DFT results

rev-vdW-DF2 run on reaction Ru(tmm)(CO)3* → Ru(tmm)(CO)2* + CO* on Ru(10-15) precovered with 11.8 H per nm², 1.69 nm² cell, tmm: trimethylenemethane (remark: this method missed its lab check on clean surfaces' barriers) finished: TS energy vs. gas-phase reactant = -3.45 eV
rev-vdW-DF2 run on dissociation of adsorbed CH3OH into adsorbed CH3O and H on N(CH3)2-precovered Mo(110) (4.5 N(CH3)2 per nm²), slab cell with a surface area of 1.12 nm² (remark: this method missed its lab check on clean surfaces' barriers; the layer rearranges into a higher form than its reference, and a lower one may exist; any barrier to entering the layer is left out) finished: TS energy vs. gas-phase reactant = -0.05 eV
rev-vdW-DF2 run on the reaction CO2* → CO* + O* on Si-terminated Mo3Si(110) precovered with 17.0 O per nm², 1.35 nm² cell (remark: this method missed its lab check on clean surfaces' barriers; the layer has a lower arrangement that the search missed; the surface itself rearranges; counts from the reactant's rearranged layer; the top may be too high, as its layer is in a higher form than the reactant's; the search may have missed a lower arrangement of the layer; may include a further rebuilding of the surface) finished: TS energy vs. gas-phase reactant = 1.48 eV
r²SCAN+rVV10//rev-vdW-DF2 run on CH3CH2OH(ads) → CH2CH2OH(ads) + H(ads) on MeCp-covered Ir(111) (1.9 MeCp/nm²), slab cell with a surface area of 1.61 nm² (remark: the same calculation in rev-vdW-DF2 missed its lab check on clean surfaces' barriers; any barrier to entering the layer is left out) finished: TS energy vs. gas-phase reactant = -0.05 eV
optB88-vdW//rev-vdW-DF2 run on Co(CO)3(NO)(ads) → Co(CO)3(ads) + NO(ads) on CoSi2(111) (Si termination, Co precoverage 5.4 nm⁻²), slab cell with a surface area of 1.12 nm² (remark: the same calculation in rev-vdW-DF2 missed its lab check on clean surfaces' barriers) finished: TS energy vs. gas-phase reactant = -2.05 eV
r²SCAN+rVV10//rev-vdW-DF2 run on reaction Rh(acac)(cod)* → Rh(cyclo[CCH2CH2CHCHCH2CH2CH])(acac)* + H* on Rh(211) precovered with 7.9 NH per nm², 1.78 nm² cell, acac: acetylacetonate, cod: 1,5-cyclooctadiene (remark: the same calculation in rev-vdW-DF2 missed its lab check on clean surfaces' barriers; the surface itself rearranges; the layer rearranges into a higher form than its reference, and a lower one may exist; any barrier to entering the layer is left out; the slab's lower magnetic state isn't used) finished: TS energy vs. gas-phase reactant = -0.54 eV
r²SCAN+rVV10//rev-vdW-DF2 run on the reaction SiH3N(CH3)2* → N(CH3)2* + SiH3* on Si-terminated C54-TiSi2(111) precovered with 5.9 I per nm², 1.36 nm² cell (remark: the same calculation in rev-vdW-DF2 missed its lab check on clean surfaces' barriers; the layer has a lower arrangement that the search missed; the surface itself rearranges; any barrier to entering the layer is left out) finished: TS energy vs. gas-phase reactant = 0.13 eV
RPBE//rev-vdW-DF2 run on reaction Al(N(CH3)2)3* → Al(N(CH3)2)2* + N(CH3)2* on Al/Ni-terminated NiAl(110) precovered with 3.0 (EtCp) per nm², slab cell with a surface area of 1.64 nm² (remark: the layer rearranges into a higher form than its reference, and a lower one may exist) finished: TS energy vs. gas-phase reactant = 4.01 eV
rev-vdW-DF2 run on reaction NiCp(NO)* → Ni(Cp)* + NO* on Ni/Si-terminated NiSi(111) precovered with 5.2 CH3 per nm², slab cell with a surface area of 1.16 nm² (remark: this method missed its lab check on clean surfaces' barriers; the layer rearranges into a higher form than its reference, and a lower one may exist) finished: TS energy vs. gas-phase reactant = -0.45 eV, change in transition-state energy from the clean surface, with both energies relative to the gas = 2.05 eV